Computed values

When monoclinic Hf6 N3 Zn1 (P21/m) is calculated with r2SCAN+rVV10, the D_calc is 12.96 g/cm³, the energy relative to the most stable decomposition products is 94 meV atom⁻¹, the E_coh per atom is 6.87 eV atom⁻¹ and the DOS at the Fermi level is 0.44 per eV per atom. We ran r2SCAN+U on an O self-interstitial (O(i)) in orthorhombic La2 Ni1 O4 (Cmce) and found that its interstitial oxygen binding energy is -0.31 eV, its partial atomic volume of a single added O atom is 9.0 Å^3, its change in the cell's net magnetic moment due to a single oxygen interstitial is 0.00 Bohr magnetons and its magnitude of ΔV on incorporation of one O atom is 9.04 Å^3. When hexagonal cobalt(II) oxide is calculated with r2SCAN+U, the calculated band gap E_g is 1.33 eV. When the (131) surface of C54 TiGe2 (Fddd) is calculated with r²SCAN, the work function Φ is 4.32 eV. We ran r2SCAN+rVV10 on monoclinic Ag1 Ga1 Mg1 Se3 (Cm) and found that its hydrogenic donor ionization energy E_D is 27.2 meV, its donor Bohr radius is 29.7 Å and its static dielectric constant for point-charge screening is 8.9. We ran r2SCAN+rVV10 on tetragonal Cu1 In1 Mg2 S4 (I-42m) and found that its D_calc is 3.40 g/cm³, its energy relative to the most stable decomposition products is 42 meV atom⁻¹ and its E_coh per atom is 3.96 eV atom⁻¹. In experiments on AgAlS2 (I-42d), the density is 3.94 g/cm³ (chalcopyrite). When chalcopyrite silver aluminum sulfide (I-42d) is calculated with r2SCAN+rVV10, the D_calc is 3.95 g/cm³, the energy relative to the most stable decomposition products is -62 meV atom⁻¹ and the E_coh per atom is 4.16 eV atom⁻¹. When ZnGa2Te4 (I-4) is measured, the band gap is 1.35 eV (defect chalcopyrite, 298 K, structure assignment uncertain). We ran HSE06+D3 on defect chalcopyrite ZnGa2Te4 (I-4) and found that its calculated band gap E_g is 1.65 eV.